First-principles data

Within GAM, Ga4N2PAs (P3m1) (P3m1 order with 10% unlike pairs) (remark: doubtful: it includes the strain energy of another functional's geometry) is found to have an energy of formation of 0.01 eV/atom.
C3H5NSe2 (P-1, no. 2) was studied in r2SCAN+D4 (remark: doubtful: it includes the strain energy of another functional's geometry), where its energy of formation equals -0.03 eV/atom.
Within hybrid DFT (HSE06), NiSr2O3Br (P4/nmm, no. 129) is found to have an energy of formation of -2.11 eV/atom.
Tl2TeO4 (I4/mmm, no. 139) was studied in RPA@r2SCAN (remark: doubtful: it includes the strain energy of another functional's geometry), where its energy of formation equals -0.97 eV/atom.